Calculated properties

| formula | symmetry | system | measured | theory | remark | result |
|---|---|---|---|---|---|---|
| aluminum nitride (AlN) | #194 | - | AlN (phase not stated): band gap 6.2 eV (extrapolated to 0 K, Varshni fit) | DFT (r2SCAN) | - | calculated energy band gap 2.23 eV |
| GeAsSe | - | 2D sheet, -1% uniaxial strain in its plane, at right angles to a shortest lattice vector | - | SevenNet-l3i5 (machine-learned potential) | - | energy relative to the unstrained structure 0.253 meV atom⁻¹; σ2D (uniaxial, tensile positive) -0.182 N/m |
| ordered SbP0.5As1.5Ga | #160 | - | - | SevenNet-0 (machine-learned potential) | without LO-TO splitting | highest-frequency Γ mode without LO–TO splitting 266 1/cm |
| Zr3TiSnAl3 intermetallic | #6 | - | - | r2SCAN+D3(BJ) | - | formation enthalpy -0.46 eV/atom |